Calculated properties

Within HSE06, Si2NCl5 [P21/c] is found to have a calculated minimum direct energy gap of 6.76 eV and a calculated band gap including spin-orbit coupling of 6.75 eV.